Computed values

## amorphous InGaZnO4, O atom (bonded to 3 In; 2.97 Å from the defect) at an O vacancy holding two H (charge +2; as one H on metal and a hydroxyl; the missing O was bonded to 2 Ga and 1 Zn; nearest metals Ga at 2.0 Å, Zn at 2.1 Å, Ga at 2.5 Å, Ga at 3.1 Å and In at 3.4 Å)
DFT-r2SCAN results
remark: such values missed their lab check; a learned potential made the glass
quadrupole coupling C_Q of ¹⁷O: 5.43 MHz
field-gradient asymmetry η: 0.03